r2SCAN meta-GGA run on Y3Se2S (Immm, #71) finished: density of states at the Fermi energy = 0.45 per eV per atom
r2SCAN meta-GGA run on Nb2FePt9 (P4/mmm, #123) finished: density of states at the Fermi energy = 0.27 per eV per atom
r2SCAN+rVV10 run on CsPuSeF2 (Cmcm, #63) finished: density of states at the Fermi energy = 0.032 per eV per atom
r2SCAN meta-GGA run on La2RhPd3As4 (P-4m2, #115) finished: density of states at the Fermi energy = 0.40 per eV per atom
r2SCAN meta-GGA run on Y2PdZn (P4/mmm, #123) finished: density of states at the Fermi energy = 0.61 per eV per atom
r2SCAN meta-GGA run on Ni4As3SeS4 (R3) finished: density of states at the Fermi energy = 0.31 per eV per atom
r2SCAN meta-GGA run on Sr2PtP3 (Fmmm, #69) finished: density of states at the Fermi energy = 0.33 per eV per atom
r2SCAN meta-GGA run on WMoB (Fmmm, #69) finished: density of states at the Fermi energy = 0.61 per eV per atom
r2SCAN meta-GGA run on Pd4AuSn (C2/m) finished: density of states at the Fermi energy = 0.38 per eV per atom
r2SCAN meta-GGA run on Nb3WFe8 (P3m1, #156) finished: density of states at the Fermi energy = 0.80 per eV per atom
r2SCAN meta-GGA run on LaMg2GaSn (I4mm, #107) finished: density of states at the Fermi energy = 0.61 per eV per atom
r2SCAN meta-GGA run on Ni14ZnAl (Amm2, #38) finished: density of states at the Fermi energy = 1.01 per eV per atom
r2SCAN meta-GGA run on LaCu2Si2 (I4/mmm, #139) finished: density of states at the Fermi energy = 0.28 per eV per atom
r2SCAN meta-GGA run on VFeGaC (P-3m1, #164) finished: density of states at the Fermi energy = 0.40 per eV per atom
r2SCAN+U run on BaSr7Cu4Co4O24 (Cm, #8) finished: density of states at the Fermi energy = 0.47 per eV per atom
r2SCAN meta-GGA run on MnFe (Pmmn) finished: density of states at the Fermi energy = 0.41 per eV per atom
r2SCAN meta-GGA run on GaAlBi (P-1, #2) finished: density of states at the Fermi energy = 0.37 per eV per atom
r2SCAN meta-GGA run on ordered Mg0.25Zn0.75Ag (P4/mmm, #123) finished: density of states at the Fermi energy = 0.24 per eV per atom
r2SCAN meta-GGA run on Ba2Pd5In3 (Ibam) finished: density of states at the Fermi energy = 0.44 per eV per atom
r2SCAN meta-GGA run on Cr2Co3Ir3 (P-6m2, #187) finished: density of states at the Fermi energy = 0.67 per eV per atom
r2SCAN meta-GGA run on BaPt2O4 (I41/a, #88) finished: density of states at the Fermi energy = 0.48 per eV per atom
r2SCAN meta-GGA run on Ni3FeTe4 (P-43m, #215) finished: density of states at the Fermi energy = 0.63 per eV per atom
r2SCAN meta-GGA run on Ni2Rh3Ir (P4/mmm, #123) finished: density of states at the Fermi energy = 1.03 per eV per atom
r2SCAN meta-GGA run on GdNi4Si (Cmmm, #65) finished: density of states at the Fermi energy = 0.60 per eV per atom